{"formula": "GaTe", "sg": "R3m", "xc": "r²SCAN+D3(BJ)", "formation enthalpy [eV/atom]": -0.42, "observed": "GaTe (C2/m): formation enthalpy = -78.8 kJ/mol, or -0.40835 eV/atom (298 K, calorimetry)"}
{"formula": "MgSc3Mn2", "sg": "P4/mmm", "xc": "r2SCAN", "remark": "doubtful: it relaxed to a cell whose proportions differ from the given one's by over 8%", "average volume per atom [A^3/atom]": 20.8}
{"formula": "Pt2CuAl", "sg": "Pmmm", "xc": "PET-MAD-S 1.6 (machine-learned potential)", "compression modulus [GPa]": 181}
{"formula": "Pb2Se3S", "sg": "Fmm2", "xc": "LDA", "average volume per atom [A^3/atom]": 25.3}
{"formula": "InAl3N3As", "sg": "R3m", "case": "+0.75% biaxial strain in the (0001) plane", "xc": "HSE12s+SOC", "D(E) averaged from about 0.2 eV below to about 0.2 eV above EF [states/eV per atom]": 0.079, "E(ε) − E(0) [meV atom⁻¹]": 1.533, "mean in-plane stress σ∥ (positive = tensile) [GPa]": 2.150}
{"formula": "NaLuPo2", "sg": "R-3m", "xc": "LDA+SOC", "remark": "doubtful: it includes the strain energy of another functional's geometry", "formation enthalpy [eV/atom]": -0.84}
{"formula": "BaSr3Al8", "sg": "P3m1", "case": "on the lattice of BaCa3Al8", "xc": "PBEsol", "resistivity ρ at 300 K [uOhm cm]": 29.2}
{"formula": "K2HSI", "sg": "P21/m", "xc": "r2SCAN", "εs": 5.8}